InGaZnO4 (R3m) with Tl on 11.1% of the Zn sites (1.4×10²¹ cm⁻³), crystal with Ga and Zn in separate layers, periodic array of neutral dopants, at the undoped r2SCAN lattice, site symmetry m by r²SCAN (remark: not checked against measurements; the cell's shape limits the site symmetry) → mean radius R1 of the first coordination shell of Tl 2.179 Å, min. NN distance of Tl 2.137 Å, longest first-neighbour distance around the thallium atom 2.196 Å, Tl displacement from the substitutional site 0.05 Å, mean undoped-host bond length at the substitution site 1.987 Å